Simulation summary

Q: What does RPA@r²SCAN give for KRb3SeTe in R3m, #160?
A: The energy of mixing from Rb4SeTe and K4SeTe in the R-3m structure is 11.34 meV/atom.

Q: What does mBEEF give for K3RbSeTe in R3m, #160?
A: The energy of mixing from Rb4SeTe and K4SeTe in the R-3m structure is 1.004 meV/atom.